Computed values

beryllium diboride (BeB<sub>2</sub>) (No. 191), (0001) slab by r²SCAN+rVV10 (remark: perhaps lowered by a distortion) → surface energy 1.61 J/m²
TaNi<sub>2</sub>Pd intermetallic (No. 139), neutral Ni vacancy (V<sub>Ni</sub>) by DFT (r2SCAN) → change of the net moment by a vacancy 0.00 μB
Na<sub>3</sub>Sn<sub>2</sub>GeP<sub>3</sub> (No. 157) by hybrid DFT (HSE06) → theoretical band gap 1.01 eV
LiZr2Ge2PS (P4/nmm) by DFT (r2SCAN) → density 5.56 g/cm³, energy above competing phases 98 meV/atom, cohesive energy 4.95 eV/atom, states at Fermi level 0.17 per eV per atom